Calculated properties

Se on O's site in ZrO2 (Pca21) (on the 4a site with 3 Zr + 1 O neighbours at a mean 2.23 Å) was studied in r²SCAN (remark: this charge state isn't settled), where its minimum Se–Zr interatomic distance in charge state -2 equals 2.47 Å, its Se off-site displacement, q = -2 equals 0.44 Å, its minimum Se–Zr interatomic distance in charge state -4 equals 2.47 Å and its Se off-site displacement, q = -4 equals 0.44 Å.